Computed values

Crystal, Symmetry, Case, Theory, Remark, Result
ZrTi5Ga2O2, Amm2, on the lattice of Hf5ZrGa2O2, r²SCAN, -, density of states within about 0.2 eV of the Fermi level 0.646 states/eV per atom
ZrTaSTe3, P3m1, -, MS-PBEl, -, density of states within about 0.2 eV of the Fermi level 0.630 states/eV per atom
In2VCl5Br, I4mm, -, r²SCAN, doubtful, density of states within about 0.2 eV of the Fermi level 0.561 states/eV per atom
AuLi4 intermetallic, I4/m, -, DFT-LDA, -, density of states within about 0.2 eV of the Fermi level 0.370 states/eV per atom; shear modulus (Hill average) 16.81 GPa; Young's modulus (Hill average) 44.22 GPa; elastic constant C11 57.82 GPa; elastic constant C12 28.66 GPa; elastic constant C13 31.80 GPa
zirconium titanium telluride (ZrTiTe4), P2/m, "+2.4% equibiaxial strain in (100), other strain components zero", DFT-LDA, "doubtful: the average over energy may be far from the value at the Fermi level itself, and can even change the other way", density of states within about 0.2 eV of the Fermi level 0.407 states/eV per atom
nickel telluride (NiTe2), Cmcm, -, HSE12s, -, density of states within about 0.2 eV of the Fermi level 0.469 states/eV per atom
uranium cobalt silicide (UCo2Si2), P4/nmm, -, GGA-PBEsol, -, density of states within about 0.2 eV of the Fermi level 1.510 states/eV per atom; spin polarisation near the Fermi level 39.87 %; largest spin moment on one atom 0.303 μB; shear modulus (Hill average) 62.92 GPa; Young's modulus (Hill average) 170.9 GPa; elastic constant C11 297.2 GPa
cubic CaVO3, Pm-3m, -, r²SCAN, -, density of states within about 0.2 eV of the Fermi level 0.298 states/eV per atom; spin polarisation near the Fermi level 78.94 %; largest spin moment on one atom 0.980 μB
cadmium aluminum hydride (CdAlH5), Immm, -, optB88-vdW, -, density of states within about 0.2 eV of the Fermi level 0.015 states/eV per atom
TiIrCuAl5 intermetallic, P3m1, "+3% equibiaxial strain in (0001), other strain components zero", MVS, -, density of states within about 0.2 eV of the Fermi level 0.482 states/eV per atom
MoIr3Al2 intermetallic, P4/mmm, -, HSEsol, -, density of states within about 0.2 eV of the Fermi level 0.130 states/eV per atom
Mo3Au2 intermetallic, I4/mmm, -, HISS+SOC, -, density of states within about 0.2 eV of the Fermi level 0.376 states/eV per atom
titanium molybdenum chromium nitride (TiMo2CrN4), P3m1, -, GGA-PBEsol, -, density of states within about 0.2 eV of the Fermi level 0.469 states/eV per atom
Zr4SnC2Se, P-6m2, under biaxial strain of -0.75% in the (0001) plane, DFT-LDA, -, density of states within about 0.2 eV of the Fermi level 0.356 states/eV per atom
RhCu3Al3 intermetallic, R3m, -, r2SCAN+rVV10, -, density of states within about 0.2 eV of the Fermi level 0.380 states/eV per atom
Pd6Ni intermetallic, C2/m, -, GGA-PBEsol, -, density of states within about 0.2 eV of the Fermi level 1.750 states/eV per atom; spin polarisation near the Fermi level -45.39 %; largest spin moment on one atom 0.957 μB